When the reaction NiCp2* → Ni(Cp)* + (Cp)* on Ni/Si-terminated NiSi(010) (axes b < a < c) is calculated with RPBE//rev-vdW-DF2 (remark: this method puts whole depositions too far uphill; may include a sideways shift of the top layer, which this method favours), the reaction energy (each species adsorbed separately) is -1.64 eV.

When *BHF → *BH + *F over Pt(111) is calculated with RPBE//rev-vdW-DF2 (remark: not checked against measurements), the reaction energy (each species adsorbed separately) is 1.06 eV.

We ran r²SCAN+rVV10 on the etch step *GaCl + *N + HF(g) + H2O(g) → *GaCl-F + *N-H + H2O(g), where F is shared with Ga and Ga (HF splitting its H-F bond over GaCl and N, with H2O as the proton's relay) on GaN(0001) with Cl at three quarters of a monolayer relative to the top Ga layer (at a site where one N atom starts bonded to Ga at 1.93, Ga at 1.94, Ga at 1.95, Ga at 1.98 Å, 1.05 nm² cell) (remark: not checked against measurements; other bonds change too; the polar slab has an unscreened field; the product isn't quite the equation's) and found that its reaction energy (from the separated reactants to the separated products) is 0.41 eV, its reaction energy (from the separated reactants to the adsorbed products, before desorption) is -0.45 eV and its desorption energy of the gaseous product is 0.86 eV.

We ran RPBE//rev-vdW-DF2 on the reaction CoCl2* → CoCl* + Cl* on Si-terminated CoSi2(111) precovered with 6.3 I per nm² (1.12 nm² cell) (remark: this method puts whole depositions too far uphill; the layer rearranges into a lower form than its reference; the layer has a lower arrangement that the search missed) and found that its reaction energy (each species adsorbed separately) is -0.47 eV.

When the reaction HCHO* → HCO* + H* on Al/Cu-terminated η2-CuAl(001) (axes b < c < a) is calculated with rev-vdW-DF2 (remark: not checked against measurements), the reaction energy (each species adsorbed separately) is 0.70 eV.

When the etch step (*Si)SiCl3 → *SiCl + SiCl2(g) (SiCl2 leaving; once the site has reacted with 2 Cl2) on chlorine-passivated Si₀.₅Ge₀.₅(100)-2×1 surface with a single Cl bonded to every dimer atom (at the Si that starts bonded to Cl at 2.05, Cl at 2.05, Cl at 2.06 and Si at 2.46 Å, whose 2.06 Å bond breaks, whose 2.46 Å bond breaks, 1.22 nm² cell) is calculated with RPBE//r²SCAN+rVV10 (remark: r2SCAN+rVV10 missed its lab check on desorption; includes the strain of a crowded layer; may include the relief of strain in an etched pit; one random arrangement of the alloy), the reaction energy (to the separated products) is -0.51 eV and the desorption energy of the gaseous product is -0.61 eV.

When the reaction CHNH* → HCN* + H* on Al-terminated D023-ZrAl₃(110) is calculated with RPBE//rev-vdW-DF2 (remark: not checked against measurements), the reaction energy (each species adsorbed separately) is 0.20 eV.

When the elementary step SiH₃F* → SiH₂F* + H* on the Si-terminated ZrSi₂(021) surface, axes c < a < b is calculated with optB88-vdW//rev-vdW-DF2 (remark: not checked against measurements), the reaction energy (each species adsorbed separately) is -1.07 eV.